Q: What does CCSD(T)//ωB97X-D3(BJ) give for the protolysis reaction TaF<sub>5</sub>(g) + HN(CH<sub>3</sub>)<sub>2</sub>(g) → Ta(N(CH<sub>3</sub>)<sub>2</sub>)F<sub>4</sub>(g) + HF(g) (remark: the same calculation in ωB97M-V missed its lab check on activation energies; the saddle lies below the separated products; its basis overbinds saddles with such heavy atoms, so the barrier is probably too low)?
A: The activation enthalpy at 298 K (from separated reactants, singlet path) is 28.6 kJ/mol.

Task: estimate the ωB97M(2)//PBE0-D3(BJ) result for the gas-phase reaction PH2(NEt2) → PH2(NHEt) + C2H4 (remark: not checked against measurements).
Answer: activation enthalpy at 298 K (one step) 285.5 kJ/mol